compound & symmetry & system & functional & result & expt. \\
\hline
BaCu$_2$O$_2$ (barium copper oxide) & I4$_1$/amd & (101) face & r2SCAN+U & specific surface energy 0.83 J/m² & - \\
alpha-TeO2 & P41212 & - & hybrid DFT (HSE06) & static dielectric constant κ 19.3 & static permittivity 23.44 (paratellurite, single crystal, 300 K) \\
ordered GaSb$_{0.125}$As$_{0.875}$ & F$\bar{4}$3m & - & Boltzmann equation in r2SCAN & r2SCAN Boltzmann-transport lattice thermal conductivity anisotropy (highest/lowest direction) at 300 K 1.00; lattice contribution to the thermal conductivity along the least conducting axis at 300 K, calculated by solving the BTE with the r²SCAN functional 28.13 W/(m K); average phonon broadening relative to mode frequency at 300 K from the BTE with the r2SCAN functional 0.49 %; orientationally averaged κ$_{lat}$ at 300 K from r2SCAN 28.1 W/(m K) & - \\
SnSb$_4$Se$_5$S$_2$ & P$\bar{3}$m1 & - & r2SCAN+rVV10 & calculated direct band gap 0.11 eV & - \\
Sc$_2$SnTe$_4$ (scandium tin telluride) & C2/m & - & hybrid DFT (HSE06) & calculated direct band gap 1.02 eV; calculated band gap with SOC 0.28 eV; density 5.28 g/cm³; energy relative to competing phases 30 meV atom⁻¹ & - \\
Ca$_2$AsCl(10$\bar{1}$7) & R$\bar{3}$m & - & r2SCAN+rVV10 & specific surface energy 0.57 J/m² & - \\
pseudobrookite Fe$_2$TiO$_5$ & - & - & PBEsol+DMFT at 600 K with no U on the anions & threshold energy hν for an absorption coefficient of 5 per μm (insulator, DMFT) 2.3 eV; DMFT absorption coefficient at 633 nm 1.1 per μm; DMFT reflectance at 633 nm 16 %; PM-state gap in the DMFT optical-response calculation 1.9 eV; α$_{sol}$ (200 nm film, DMFT) 26.7 % & band gap 2.2 eV (n-type) \\
BaMnO$_2$I & Cmcm & - & r2SCAN+U & formation energy per atom -2.33 eV/atom & - \\
BaYAgTe$_3$ (barium yttrium silver telluride) & Cmcm & - & hybrid DFT (HSE06) & calculated direct band gap 1.68 eV; calculated band gap with SOC 1.09 eV & - \\
stannite Cu$_2$ZnSiTe$_4$ & - & - & Boltzmann equation in r2SCAN & wave-like tunneling fraction of the lattice thermal conductivity at 300 K from the Boltzmann transport equation with r2SCAN 1.38 %; r2SCAN Boltzmann-transport lattice thermal conductivity anisotropy (highest/lowest direction) at 300 K 1.26; lattice contribution to the thermal conductivity along the least conducting axis at 300 K, calculated by solving the BTE with the r²SCAN functional 7.32 W/(m K); average phonon broadening relative to mode frequency at 300 K from the BTE with the r2SCAN functional 1.02 %; orientationally averaged κ$_{lat}$ at 300 K from r2SCAN 8.6 W/(m K) & - \\
Pd$_8$Se (palladium selenide) & I4/mmm & - & r2SCAN+rVV10 & net magnetic moment μ 0.00 μB per atom & - \\
ordered Ga$_{0.5}$Al$_{0.5}$Sb & R3m & - & HISS & band gap calculated with HISS 1.26 eV; calculated E$_g$^dir − E$_g$ (HISS) 0.00 eV & - \\
Al4C2SeS & I-4 & (101) surface & DFT (r2SCAN) & specific surface energy 1.52 J/m² & - \\
La$_2$C$_2$Te & C2/c & - & hybrid DFT (HSE06) & density 6.01 g/cm³; energy relative to competing phases 14 meV atom⁻¹ & - \\
V$_3$O$_7$(OH) & P2$_1$/m & - & DD-RSH-CAM & calculated DD-RSH-CAM minimum direct gap minus fundamental gap 0.21 eV & - \\
Hg2BeTe3 & Cmc21 & - & phonons at Γ and the response to a field (r2SCAN+rVV10) & static permittivity entered in the AMSET transport calculation 15.9; effective polar phonon frequency in energy units 13 meV & - \\